Computed values

| Formula | Space group | Theory | Result |
|---|---|---|---|
| CrPdAl2 | P4/mmm | r2SCAN | Im ε_inter at ħω = 3 eV 15; Im ε_inter at ħω = 5 eV 8.2 |
| NbPt4 | Imma | r2SCAN | Im ε_inter at ħω = 3 eV 29; Im ε_inter at ħω = 5 eV 8.2 |
| AgZn2Al | Pmmm | r2SCAN | Im ε_inter at ħω = 0.5 eV 88; Im ε_inter at ħω = 0.75 eV 63; Im ε_inter at ħω = 1 eV 67; Im ε_inter at ħω = 1.25 eV 50; Im ε_inter at ħω = 1.5 eV 40; Im ε_inter at ħω = 2 eV 24 |
| La2RhZn6 | P-3m1 | r2SCAN | Im ε_inter at ħω = 3 eV 12; Im ε_inter at ħω = 5 eV 5.9 |
| Mg3Cu2 | R-3 | r2SCAN | Im ε_inter at ħω = 3 eV 3.8; Im ε_inter at ħω = 5 eV 2.0 |
| Mg2Ni5Si4 | Fmmm | r2SCAN | Im ε_inter at ħω = 3 eV 10; Im ε_inter at ħω = 5 eV 9.4 |
| Sr2Ga3Al | Fmmm | r2SCAN | Im ε_inter at ħω = 3 eV 16; Im ε_inter at ħω = 5 eV 6.0 |
| In8GaSn2 | Immm | r2SCAN | Im ε_inter at ħω = 0.5 eV 230; Im ε_inter at ħω = 0.75 eV 136; Im ε_inter at ħω = 1 eV 87; Im ε_inter at ħω = 1.25 eV 59; Im ε_inter at ħω = 1.5 eV 41; Im ε_inter at ħω = 2 eV 21 |
| Sc2MgAl9 | P4/mmm | r2SCAN | Im ε_inter at ħω = 3 eV 19; Im ε_inter at ħω = 5 eV 6.0 |
| Zr2NiAl3 | P6_3/mmc | r2SCAN | Im ε_inter at ħω = 0.5 eV 51; Im ε_inter at ħω = 0.75 eV 43; Im ε_inter at ħω = 1 eV 32; Im ε_inter at ħω = 1.25 eV 24; Im ε_inter at ħω = 1.5 eV 21; Im ε_inter at ħω = 2 eV 21 |
| Rh2SiSb | Pmc21 | r2SCAN | Im ε_inter at ħω = 3 eV 16; Im ε_inter at ħω = 5 eV 12 |
| Sr3Mn2ScO9 | P-3m1 | r2SCAN+U | Im ε_inter at ħω = 3 eV 3.9; Im ε_inter at ħω = 5 eV 2.9 |
| Sr3Pd6As4P2 | Immm | r2SCAN | Im ε_inter at ħω = 3 eV 9.0; Im ε_inter at ħω = 5 eV 6.3 |
| Ba2Pd3 | Cmce | r2SCAN | Im ε_inter at ħω = 3 eV 14; Im ε_inter at ħω = 5 eV 5.7 |
| YAuSb | P63/mmc | r2SCAN | Im ε_inter at ħω = 3 eV 15; Im ε_inter at ħω = 5 eV 8.2 |
| ScTaN2 | R3m | r2SCAN | Im ε_inter at ħω = 3 eV 12; Im ε_inter at ħω = 5 eV 8.5 |
| NiAu2Sn4 | R-3m | r2SCAN | Im ε_inter at ħω = 0.5 eV 83; Im ε_inter at ħω = 0.75 eV 70; Im ε_inter at ħω = 1 eV 50; Im ε_inter at ħω = 1.25 eV 33; Im ε_inter at ħω = 1.5 eV 28; Im ε_inter at ħω = 2 eV 28 |
| SrMg4Ga2 | Cmmm | r2SCAN | Im ε_inter at ħω = 3 eV 11; Im ε_inter at ħω = 5 eV 2.3 |
| Na2MgPdH6 | P4/mmm | r2SCAN | Im ε_inter at ħω = 3 eV 1.2; Im ε_inter at ħω = 5 eV 2.8 |
| Mg6Pd5Cu | Immm | r2SCAN | Im ε_inter at ħω = 3 eV 7.4; Im ε_inter at ħω = 5 eV 3.5 |
| VMn6Ge | P4/mmm | r2SCAN | Im ε_inter at ħω = 0.5 eV 45; Im ε_inter at ħω = 0.75 eV 23; Im ε_inter at ħω = 1 eV 22; Im ε_inter at ħω = 1.25 eV 23; Im ε_inter at ħω = 1.5 eV 19; Im ε_inter at ħω = 2 eV 16 |
| SrCaMgAg | F-43m | r2SCAN | Im ε_inter at ħω = 0.5 eV 43; Im ε_inter at ħω = 0.75 eV 9.2; Im ε_inter at ħω = 1 eV 3.8; Im ε_inter at ħω = 1.25 eV 2.6; Im ε_inter at ħω = 1.5 eV 3.5; Im ε_inter at ħω = 2 eV 7.2 |
| La2CoCuC | P4/mmm | r2SCAN | Im ε_inter at ħω = 3 eV 9.5; Im ε_inter at ħω = 5 eV 6.5 |
| In5Sn | C2/m | r2SCAN | Im ε_inter at ħω = 0.5 eV 85; Im ε_inter at ħω = 0.75 eV 36; Im ε_inter at ħω = 1 eV 26; Im ε_inter at ħω = 1.25 eV 24; Im ε_inter at ħω = 1.5 eV 29; Im ε_inter at ħω = 2 eV 27 |